Simulation summary

## monoclinic FeAg2O3 (C2)
DFT-r2SCAN results
net spin moment: 0.00 μB/atom